{"compound": "Sc2ZnAl3", "space_group": "R-3m", "method": "HSE", "D(E) averaged from about 0.4 eV below to about 0.4 eV above EF [states/eV per atom]": 0.502}
{"compound": "Sn3Ge5Si4", "space_group": "Pm", "system": "boron atom occupying a silicon lattice site (B_Si) (next to 3 Ge and 1 Si), 25% B-doped", "method": "LDA", "D(E) averaged from about 0.4 eV below to about 0.4 eV above EF [states/eV per atom]": 0.179}
{"compound": "Ta3W4Cr", "space_group": "P4/mmm", "method": "GGA-PBEsol", "D(E) averaged from about 0.4 eV below to about 0.4 eV above EF [states/eV per atom]": 0.554}
{"compound": "Au4In4Sn3Sb", "space_group": "P1", "system": "neutral gold vacancy (V_Au) (next to 5 In and 3 Sn), 36-site supercell", "method": "WC", "D(E) averaged from about 0.4 eV below to about 0.4 eV above EF [states/eV per atom]": 0.407}
{"compound": "Pd5AuCu2", "space_group": "I4/mmm", "system": "neutral gold vacancy (V_Au), 32-site supercell", "method": "HISS", "D(E) averaged from about 0.4 eV below to about 0.4 eV above EF [states/eV per atom]": 0.473}
{"compound": "Ge3Bi2S6", "space_group": "R3m", "system": "neutral bismuth self-interstitial (Bi_i), 33-site supercell", "method": "rVV10", "D(E) averaged from about 0.4 eV below to about 0.4 eV above EF [states/eV per atom]": 0.190}
{"compound": "ScNi6P4", "space_group": "P-6m2", "system": "neutral nickel vacancy (V_Ni) (11-fold site), 33-site supercell", "method": "LDA", "D(E) averaged from about 0.4 eV below to about 0.4 eV above EF [states/eV per atom]": 0.539}
{"compound": "LaIr3Zn2", "space_group": "P6/mmm", "method": "N12", "D(E) averaged from about 0.4 eV below to about 0.4 eV above EF [states/eV per atom]": 0.859}
{"compound": "Sc10Sb3Te3", "space_group": "P-62m", "system": "I substituting for Te, 1 in 6", "method": "GGA-PBEsol", "D(E) averaged from about 0.4 eV below to about 0.4 eV above EF [states/eV per atom]": 0.799}
{"compound": "Zr10Ga3Bi3", "space_group": "P-62m", "system": "neutral gallium-on-zirconium antisite (Ga_Zr) (next to 3 Bi, 2 Ga and 10 Zr), 32-site supercell", "method": "TM", "D(E) averaged from about 0.4 eV below to about 0.4 eV above EF [states/eV per atom]": 0.691}
{"compound": "Ru9Zn7Sb8", "space_group": "Fm-3m", "system": "tin atom occupying an antimony lattice site (Sn_Sb) (4-fold site), 1-in-8 replacement", "method": "mBEEF", "D(E) averaged from about 0.4 eV below to about 0.4 eV above EF [states/eV per atom]": 0.703}
{"compound": "CaPd7", "space_group": "Fm-3m", "system": "neutral Ca vacancy, 32-atom cell", "method": "BEEF-vdW", "D(E) averaged from about 0.4 eV below to about 0.4 eV above EF [states/eV per atom]": 1.349}
{"compound": "LaHf2Ir2", "space_group": "I4/mmm", "method": "optPBE-vdW", "D(E) averaged from about 0.4 eV below to about 0.4 eV above EF [states/eV per atom]": 0.807}
{"compound": "Sr2Mg4SnGe3", "space_group": "C222", "system": "Na substituting for Sr, 1 in 6", "method": "GGA-PBEsol", "D(E) averaged from about 0.4 eV below to about 0.4 eV above EF [states/eV per atom]": 0.256}
{"compound": "delta′-NbN", "space_group": "P63/mmc", "method": "MS-PBEl", "D(E) averaged from about 0.4 eV below to about 0.4 eV above EF [states/eV per atom]": 0.201}
{"compound": "ZrNb3N4", "space_group": "P-6m2", "system": "neutral Zr-on-Nb antisite (site 1 of 2), 32-atom cell", "method": "GGA-PBEsol", "D(E) averaged from about 0.4 eV below to about 0.4 eV above EF [states/eV per atom]": 0.273}
{"compound": "PdAgTl2Cl6", "space_group": "Fm-3m", "system": "neutral Ag vacancy, 40-atom cell", "method": "r2SCAN+SOC", "remark": "doubtful", "D(E) averaged from about 0.4 eV below to about 0.4 eV above EF [states/eV per atom]": 0.205}
{"compound": "Sc2Pt3CuSi4", "space_group": "P-4m2", "system": "neutral scandium-on-platinum antisite (Sc_Pt) (5-fold site), 40-site supercell", "method": "LDA", "D(E) averaged from about 0.4 eV below to about 0.4 eV above EF [states/eV per atom]": 0.449}
{"compound": "AgZnGa", "space_group": "I4mm", "method": "r2SCAN+SOC", "D(E) averaged from about 0.4 eV below to about 0.4 eV above EF [states/eV per atom]": 0.230}
{"compound": "SnGe7", "space_group": "Imm2", "method": "LDA", "D(E) averaged from about 0.4 eV below to about 0.4 eV above EF [states/eV per atom]": 0.088}
{"compound": "Li3SrTa4O12", "space_group": "Im-3", "system": "copper atom occupying a lithium lattice site (Cu_Li), 1-in-6 replacement", "method": "r2SCAN+D3(BJ)-ATM", "D(E) averaged from about 0.4 eV below to about 0.4 eV above EF [states/eV per atom]": 0.141}
{"compound": "FeAl5", "space_group": "I4/mcm", "method": "r2SCAN+SOC", "D(E) averaged from about 0.4 eV below to about 0.4 eV above EF [states/eV per atom]": 0.572}
{"compound": "Ti6SnPb", "space_group": "F4132", "method": "r²SCAN", "D(E) averaged from about 0.4 eV below to about 0.4 eV above EF [states/eV per atom]": 1.313}
{"compound": "V3Te2", "space_group": "I4/mmm", "system": "selenium atom occupying a tellurium lattice site (Se_Te), 1-in-10 replacement", "method": "OFR2", "D(E) averaged from about 0.4 eV below to about 0.4 eV above EF [states/eV per atom]": 0.717}